First-principles data

1. amorphous InGaZnO4 of low density (5.24 g/cm³), O atom (bonded to 3 In at 2.02 to 2.10 Å), defect-free, quenched sample 4: DFT (r2SCAN) (remark: such values missed their lab check; a learned potential made the glass) NQCC C_Q for ¹⁷O 4.72 MHz, asymmetry parameter η of the electric field gradient tensor 0.56